Calculated properties

| compound | space group | system | experiment | theory | remark | electron effective mass m* [m0] |
|---|---|---|---|---|---|---|
| PtZrTiS₆ | - | 2D sheet, at the lattice parameters of HfZrTiS₆ | - | LDA | - | 1.20 |
| WMo₃S₃Se₅ | No. 156 | +3% biaxial strain in (0001), no Poisson relaxation | - | GFN1-xTB (tight binding) | - | 0.85 |
| Na₂S | No. 136 | - | - | rev-vdW-DF2 | - | 0.30 |
| Zr2SSe3 | C2 | on the lattice of Sn2SSe3 | - | LAK | - | 1.12 |
| GaAl₂N₃ | No. 156 | under biaxial strain of +0.75% in the (10-10) plane | - | PBE+D3(BJ) | - | 0.24 |
| GaAl₆SbAs₆ | No. 8 | - | - | PBEsol | doubtful | 0.31 |
| As2STe2 | R3m | - | - | PBEsol+D3(BJ) | doubtful: the gap is so narrow that the bands may be inverted | 0.07 |
| InGaSe₂ | No. 156 | - | - | PBEsol+D3(BJ) | - | 0.06 |
| MgSnZn₂O₄ | No. 111 | - | - | PBEsol | doubtful | 0.41 |
| GaAlN₂ | No. 156 | under uniaxial strain of -1% in the [0001] direction | - | MS2 | - | 0.23 |
| Rb₃CsCl₃I | No. 221 | uniaxial ε_[110] = +2%, ε_⊥ = 0 | - | PBE | - | 0.42 |
| Ga₄TeSeS₂ | No. 156 | under biaxial strain of +0.8% in the (0001) plane | - | PBE+D3(BJ) | doubtful: the gap is so narrow that the bands may be inverted | 0.13 |
| wurtzite AlSb | P63mc | +1% biaxial strain in the (11-20) plane | unstrained AlSb (F-43m): electron mass = 0.3 m_e (mean value) | GLLB-SC | doubtful | 0.17 |
| W₂Mo₂Se₇Te | No. 6 | under biaxial strain of -0.75% in the (100) plane | - | GFN1-xTB (tight binding) | doubtful: it relaxed to a cell whose proportions differ from the given one's by over 8% | 0.77 |
| Zn₆SeTe₅ | No. 156 | - | - | PBEsol | - | 0.11 |
| HfZr₂O₆ | No. 5 | uniaxial ε_[100] = +2.4%, ε_⊥ = 0 | - | PBEsol | - | 0.64 |
| Pb3SeO6 | Cmcm | at 6 GPa | - | rVV10 | - | 0.42 |
| RbOH | No. 63 | - | - | TPSS | doubtful: it relaxed to a cell whose proportions differ from the given one's by over 8% | 0.52 |
| wurtzite MgSe | - | [0001]–[11-20] shear strain: +1.8% | - | PBEsol | - | 0.19 |
| LaBiSc2O6 | P-3m1 | - | - | LDA | - | 0.52 |
| Cd₂Zn₂S₃Se | No. 156 | - | - | PBE+D3(BJ) | - | 0.14 |
| LaYHf2O7 | Imma | -1% biaxial strain in the (100) plane | - | PBEsol | - | 0.67 |
| Ga₃AlO₆ | No. 8 | - | - | PBE | - | 0.26 |
| Ge₃Si₂ | No. 160 | under biaxial strain of -2.4% in the (0001) plane | - | LDA | doubtful: the gap is so narrow that the bands may be inverted | 0.29 |
| SiGe | R3m | -0.5% biaxial strain in the (11-20) plane | - | PBEsol | doubtful | 0.28 |
| GaAl3B2As6 | Cm | -1.5% biaxial strain in the (001) plane | - | PBE | - | 0.22 |
| In3GaSe2S2 | R3m | +0.8% biaxial strain in the (0001) plane | - | rev-vdW-DF2 | doubtful: the gap is so narrow that the bands may be inverted | 0.10 |
| LaCN₂Cl | No. 11 | - | - | PBEsol | doubtful | 2.03 |
| Ga₄TeSe₂S | No. 8 | under biaxial strain of +1.2% in the (001) plane | - | PBEsol | - | 0.18 |
| AlB₅N₆ | No. 189 | uniaxial ε_[1-100] = +3%, ε_⊥ = 0 | - | rev-vdW-DF2 | - | 1.01 |
| Ba2ZrHfO6 | Fm-3m | - | - | PBE | - | 0.47 |
| Ge4SSe2Te | Pm | - | - | LDA | doubtful | 0.21 |